Calculated properties

Task: estimate the LDA result for the (101) face of MoCo₃Al₂ (space group P4/mmm, No. 123) (10.5 Å slab).
Answer: density of states within about 0.2 eV of the Fermi level 0.796 states/eV per atom

Task: estimate the PBEsol result for NdAgSn (space group P6₃mc, No. 186).
Answer: density of states within about 0.2 eV of the Fermi level 2.516 states/eV per atom, spin polarisation near the Fermi level 85.46 % and largest spin moment on one atom 3.071 μB

Q: What does PBEsol give for the (112̄0) face of V₂Mn₃CoSi₂ (space group R3m, No. 160) (7.9 Å slab) (remark: doubtful)?
A: The density of states within about 0.2 eV of the Fermi level is 0.784 states/eV per atom, the spin polarisation near the Fermi level is -29.98 % and the largest spin moment on one atom is 1.784 μB.

Task: estimate the PBEsol result for HfRhCoGa (space group F4̄3m, No. 216).
Answer: density of states within about 0.2 eV of the Fermi level 0.534 states/eV per atom, mean Fermi velocity 3.558 10⁵ m/s, spin polarisation near the Fermi level 26.09 %, shear modulus (Hill average) 58.49 GPa, Young's modulus (Hill average) 159.5 GPa and elastic constant C11 236.7 GPa

Q: What does LDA give for the (112̄0) face of BaCaIrGa (space group R3m, No. 160) (8.6 Å slab)?
A: The density of states within about 0.2 eV of the Fermi level is 0.623 states/eV per atom.

Task: estimate the r2SCAN result for the (100) face of SrPd₂GaSn (space group P4/nmm, No. 129) (9.2 Å slab).
Answer: density of states within about 0.2 eV of the Fermi level 0.569 states/eV per atom

Task: estimate the HSE06 result for the (100) surface of Nb5Bi (space group Cmmm) (9.2 Å film).
Answer: density of states within about 0.2 eV of the Fermi level 0.640 states/eV per atom

Q: What does optB86b-vdW give for the (100) face of YbNi₂Si₂ (space group I4/mmm, No. 139) (7.8 Å slab) (remark: doubtful)?
A: The density of states within about 0.2 eV of the Fermi level is 0.501 states/eV per atom.